Simulation summary

Compound	Case	Theory	Remark	²⁹Si HFC Axx (principal value of smallest magnitude) [MHz]	²⁹Si hyperfine parameter A2 (principal values ordered by magnitude) [MHz]	Silicon-29 hyperfine interaction along the principal axis of strongest coupling [MHz]
4H-CSi	C_i-C_i associate, 4H polytype, charge +1, spin 1/2, about Cs symmetry, nucleus: Si with 4 C at 1.86 to 1.89 Å, 2.8 Å from the atom with the most spin	HSE06 hybrid DFT	the isotropic part lacks core polarization	-29.6	-29.8	-43.7
alpha-quartz O2Si	O_i-H_i associate, charge 0, spin 1/2, about C1 symmetry, nucleus: Si with 5 O at 1.63 to 1.95 Å, 1.95 Å from the atom with the most spin	HSE06 hybrid DFT	the isotropic part lacks core polarization	22.0	24.2	24.4